formula  space group  system  theory  remark  result
Cs$_2$SnI$_6$ double perovskite  -  (001) biaxial strain, ε$_∥$ = +1.5%, ε$_⊥$ = 0  PET-MAD-S 1.6 (machine-learned potential)  -  strain energy per atom 1.280 meV per atom; average in-plane normal stress (+ tensile, − compressive) 0.308 GPa
BiNiO3  R3c  +1.6% biaxial strain in the (0001) plane  MACE-MPA-0 (machine-learned potential)  doubtful: it relaxed to a cell whose proportions differ from the given one's by over 8%  strain energy per atom 5.310 meV per atom; average in-plane normal stress (+ tensile, − compressive) 4.197 GPa
4H-SiC  -  biaxial ε$_∥$ = +1.5%, (0001) plane  non-SCC DFTB (tight binding)  -  strain energy per atom 7.221 meV per atom; average in-plane normal stress (+ tensile, − compressive) 6.841 GPa
Li$_3$Ag$_3$Sn$_2$  No. 160  +0.5% strain applied along the [1$\bar{1}$00] axis  CHGNet 0.3.0 (machine-learned potential)  -  strain energy per atom -0.509 meV per atom; tension-positive uniaxial stress -1.140 GPa
Ca$_3$Ag$_3$P$_2$As  No. 174  -1% strain applied along the [1$\bar{1}$00] axis  DFT (PBEsol)  -  strain energy per atom 0.730 meV per atom; tension-positive uniaxial stress -1.136 GPa
Fe$_2$CoNi  No. 187  biaxial ε$_∥$ = +2%, (11$\bar{2}$0) plane  MEAM (force field)  -  strain energy per atom 8.684 meV per atom; average in-plane normal stress (+ tensile, − compressive) 6.031 GPa
Hf$_2$ZrTi$_2$N$_5$  No. 139  biaxial ε$_∥$ = +1.5%, (001) plane  PET-OMat-S (machine-learned potential)  -  strain energy per atom 8.311 meV per atom; average in-plane normal stress (+ tensile, − compressive) 7.731 GPa
Ta$_4$Nb$_4$As$_3$P$_5$  No. 6  -0.8% strain applied along the [100] axis  PET-MAD-S 1.6 (machine-learned potential)  -  strain energy per atom 0.753 meV per atom; tension-positive uniaxial stress -1.826 GPa
Zr3CN2  P-3m1  +1% biaxial strain in the (0001) plane  SevenNet-0 (machine-learned potential)  -  strain energy per atom 2.963 meV per atom; average in-plane normal stress (+ tensile, − compressive) 3.719 GPa
In$_2$O$_2$ClBr  No. 25  [100]–[001] shear strain: +1.5%  DFT-LDA  -  strain energy per atom 0.214 meV per atom; tangential stress 0.229 GPa
Al$_2$O$_3$  No. 160  -2.4% strain applied along the [0001] axis  PET-MAD-S 1.6+D3(BJ) (machine-learned potential)  -  strain energy per atom 6.553 meV per atom; tension-positive uniaxial stress -9.889 GPa
PbGeCSi  P3m1  -2.4% biaxial strain in the (0001) plane  DFT (PBE)  doubtful: it includes the strain energy of another functional's geometry  strain energy per atom 40.79 meV per atom
ordered Hf$_{0.6}$Zr$_{0.4}$N  No. 166  biaxial ε$_∥$ = -1%, (0001) plane  PET-MAD-S 1.6 (machine-learned potential)  -  strain energy per atom 2.646 meV per atom; average in-plane normal stress (+ tensile, − compressive) -3.593 GPa
SnSi$_3$C$_2$Ge$_2$  No. 6  [001]–[010] shear strain: +1.2%  r2SCAN meta-GGA  -  strain energy per atom 0.480 meV per atom; tangential stress 0.802 GPa
Co$_4$Cu  No. 8  -2% strain applied along the [100] axis  MEAM (force field)  -  strain energy per atom 3.317 meV per atom; tension-positive uniaxial stress -4.737 GPa
ordered Sn$_{0.875}$Si$_{0.125}$  No. 8  biaxial ε$_∥$ = +0.75%, (001) plane  PET-MAD-S 1.6 (machine-learned potential)  -  strain energy per atom 0.957 meV per atom; average in-plane normal stress (+ tensile, − compressive) 0.593 GPa